Computed values

Q: What does DFT-r2SCAN give for GaInZn4MgO8 in R3m?
A: The electrons' distance to the next band at their edge is 1.15 eV, the holes' least distance to the next band, among the states near their edge is 0.00 eV, the hole mass in the lightest direction is 1.34 mₑ, the distance from the holes' edge to the other spin's is 0.00 eV and the holes' distance to the next band at their edge is 0.00 eV.

Q: What does r2SCAN+rVV10 give for AgCl in P4/nmm?
A: The electrons' distance to the next band at their edge is 1.90 eV, the holes' least distance to the next band, among the states near their edge is 0.00 eV, the hole mass in the lightest direction is 1.34 mₑ, the hole mass in the heaviest direction is 4.01 mₑ, the distance from the holes' edge to the other spin's is 0.00 eV and the holes' distance to the next band at their edge is 0.33 eV.